Calculated properties

According to r²SCAN, wurtzite AlN with Be on 25% of the cation sites and Ti on 25% of the cation sites (stress-free, one quasi-random Al24Be12Ti12N48 cell) (remark: the same calculation in r2SCAN+rVV10 missed its lab check; linear only in small strains) has a kt² of 13.7 %.
According to LDA, wurtzite Al₀.₇₅Sc₀.₂₅N alloyed with Ga at 16.7% of the cation sites ((0001) film, -2% epitaxial strain, one Al₂₈Sc₁₂Ga₈N₄₈ SQS supercell) (remark: the same calculation in r2SCAN+rVV10 missed its lab check) has a kt² of 7.6 %.
At the GGA-PBEsol level, wurtzite GaN with Sc on 8.33% of the cation sites ((0001) film at +1% biaxial strain, one quasi-random Ga44Sc4N48 cell) (remark: not checked against measurements) shows a kt² of 3.6 %.
At the LDA level, wurtzite GaN co-doped with Zn (4.17% of cation sites) and Ta (2.08% of cation sites) (no applied stress, one SQS realization with cell contents Ga₄₅Zn₂TaN₄₈) (remark: not checked against measurements) shows a kt² of 1.8 %.
According to r²SCAN, wurtzite AlN co-doped with Li (4.17% of cation sites) and P (4.17% of cation sites) (no applied stress, one SQS realization with cell contents Al₄₄Li₂P₂N₄₈) (remark: the same calculation in r2SCAN+rVV10 missed its lab check) has a kt² of 6.5 %.
At the GGA-PBEsol level, wurtzite AlN co-doped with Ca (16.7% of cation sites) and Ti (16.7% of cation sites) (no applied stress, one SQS realization with cell contents Al₃₂Ca₈Ti₈N₄₈) (remark: the same calculation in r2SCAN+rVV10 missed its lab check) shows a kt² of 8.9 %.
At the r²SCAN level, wurtzite Al0.67Sc0.33N with Be on 18.8% of the cation sites and compensating vacancies on 6.25% of the N sites (stress-free, one quasi-random Al23Sc16Be9N45 cell) (remark: the same calculation in r2SCAN+rVV10 missed its lab check) shows a kt² of 22.7 %.
According to GGA-PBEsol, wurtzite AlN co-doped with Zn (8.33% of cation sites) and Hf (8.33% of cation sites) ((0001) film, 0% epitaxial strain, one Al₄₀Zn₄Hf₄N₄₈ SQS supercell) (remark: the same calculation in r2SCAN+rVV10 missed its lab check) has a kt² of 9.7 %.
At the r2SCAN+rVV10 level, wurtzite GaN alloyed with Gd at 8.33% of the cation sites ((0001) film, +2% epitaxial strain, one Ga₄₄Gd₄N₄₈ SQS supercell) (remark: not checked against measurements) shows a kt² of 5.2 %.
At the r²SCAN level, cation-deficient wurtzite GaN with 4.17% of cation sites vacant to compensate O on 12.5% of anion sites (relaxed lattice, Ga₄₆N₄₂O₆ simulation cell) (remark: not checked against measurements) shows a kt² of 1.7 %.
According to GGA-PBEsol, wurtzite Al0.75Sc0.25N with Lu on 12.5% of the cation sites (stress-free, one quasi-random Al30Sc12Lu6N48 cell) (remark: the same calculation in r2SCAN+rVV10 missed its lab check) has a kt² of 25.4 %.
According to r2SCAN+rVV10, wurtzite AlN with Mg on 25% of the cation sites and Hf on 25% of the cation sites (stress-free, one quasi-random Al24Mg12Hf12N48 cell) (remark: this method missed its lab check) has a kt² of 34.7 %.
At the LDA level, wurtzite ZnO co-doped with Na (4.17% of cation sites) and B (4.17% of cation sites) (no applied stress, one SQS realization with cell contents Zn₄₄Na₂B₂O₄₈) (remark: not checked against measurements) shows a kt² of 6.9 %.
According to LDA, Mg/O co-substituted wurtzite Al₀.₇₅Sc₀.₂₅N (2.08% of cation sites Mg, 2.08% of anion sites O) (no applied stress, one SQS realization with cell contents Al₃₅Sc₁₂MgN₄₇O) (remark: the same calculation in r2SCAN+rVV10 missed its lab check) has a kt² of 20.7 %.
According to r2SCAN+rVV10, wurtzite AlN co-doped with Ca (8.33% of cation sites) and Ge (8.33% of cation sites) (no applied stress, one SQS realization with cell contents Al₄₀Ca₄Ge₄N₄₈) (remark: this method missed its lab check) has a kt² of 6.6 %.
According to r²SCAN, wurtzite Al0.75Sc0.25N with B on 8.33% of the cation sites ((0001) film at -2% biaxial strain, one quasi-random Al32Sc12B4N48 cell) (remark: the same calculation in r2SCAN+rVV10 missed its lab check) has a kt² of 8.2 %.